Compound, Symmetry, Case, Method, Remark, Result
PdZnAl4, I422, -, PET-OMAD-S (machine-learned potential), -, lowest optical-branch frequency at the BZ center (negative for an imaginary mode) 92.96 cm^-1
PdNiGeSi, Pmc21, "(010) surface, 17.7 Å film", PBEsol, -, WF 4.3 eV
RuPt2NiAl4, "Pmmm, orthorhombic", -, PBEsol, -, mean atomic volume 13 Å³ per atom
ScV2N2Br, "P-6m2, hexagonal", "neutral N-site vacancy (v_{N}), 24 atoms per supercell, pure elements as reference", SevenNet-0 (machine-learned potential), -, defect formation enthalpy ΔH_f 3.3 eV
CdPbSeTe(11-20) slab, "P3m1, trigonal", 4.6-Å-thick slab, PBE, -, ionization potential (IP) 5.0 eV
ordered PtSe0.5S0.5Te, -, 2D form, r²SCAN, doubtful, directionally averaged hole effective mass (harmonic mean) 1.171 m₀
hcp Hf, P63/mmc, "Ta substituting for Hf, 1 in 36", PBE, doubtful: it includes the strain energy of another functional's geometry, substitutional energy 0.4 eV
MoS2, -, "neutral S-on-Mo antisite (SMo) in a sheet, +1.5% in-plane biaxial strain, 36-atom supercell", PW91, -, electron affinity χ 5.0 eV
TiCrC2(11-20) slab, "R-3m, rhombohedral", 8.8-Å-thick slab, r2SCAN+rVV10, -, "near-Fermi-level density of states (DOS, window half-width ≈ 0.2 eV) 0.430 states/eV per atom"
PdPtSbI, P3m1, -, PBE, -, unit cell dimension a 4.233 Å; cell parameter along the c axis 5.947 Å; calculated density 9.901 g/cm³; average distance from each atom to its closest neighbor 2.801 Å; separation of the closest pair of atoms 2.762 Å
MgCdZn2Se4, P3m1, -, PBEsol, -, mean atomic volume 25 Å³ per atom
β-Y2Si2O7, C2/m, "(110) surface, 16.1 Å film", PBE, -, electron affinity χ 2.0 eV